## interstitial O in amorphous InGaZnO4 of low density (5.24 g/cm³), at a site where it rests at charge 0 as a peroxide ion, with O bonded to In at 2.18 Å, In at 2.21 Å, and O bonded to Ga at 1.96 Å, In at 2.22 Å, Fermi level at the conduction band minimum, against ½O2
DFT-r2SCAN results
remark: a learned potential made the glass; not checked against measurements, and a related check on crystals missed; one site in one model
formation energy (charge 0): 0.61 eV
formation energy (charge -2): -1.83 eV